Calculated properties

Formula & Space group & Method & Magnetic moment per atom [μB per atom] \\
\hline
Li2Fe4B5 & Fmmm & GGA-PBEsol & 0.00 \\
YNiZnSi2 & I-4m2 & GGA-PBEsol & 0.00 \\
Zn4In2As3I5 & Cmm2 & r2SCAN+rVV10 & 0.00 \\
CaCr2O7 & P21 & r2SCANh & 0.00 \\
Sc6SeS5 & P-3m1 & r²SCAN & 0.00 \\
VMoO5F & P31m & r2SCAN+U & 0.00 \\
BaWO4 & I41/amd & r²SCAN & 0.00 \\
Os5PtB4 & P-6m2 & r²SCAN & 0.00 \\
Mn2PtO6 & Pbcn & r2SCAN+U & 0.00 \\
Rb4LiSn8TeBr19 & P2 & HSEsol & 0.00 \\
HgNpO4 & Cmmm & r2SCAN+U & 0.00 \\
W3S4 & R-3 & r²SCAN & 0.00 \\
Al3CrO6 & R3 & r2SCAN+U & 0.00 \\
LiCu3 & Pm-3m & r²SCAN & 0.00 \\
TiNF & Pmmn & r2SCAN+rVV10 & 0.00 \\
Cu3O4 & P4/m & r2SCAN+U & 0.00 \\